Computed values

1. ilmenite nickel titanium trioxide: LDA+U largest spin moment on one atom 1.687 μB [experiment: ordered moment 2.2 μB (trigonal, for Ni, 4.2 K)]
2. HfTi5N4 (P-1), S substituting for N (next to 1 Hf and 5 Ti), 1 in 12: r²SCAN density of states within about 0.4 eV of the Fermi level 0.572 states/eV per atom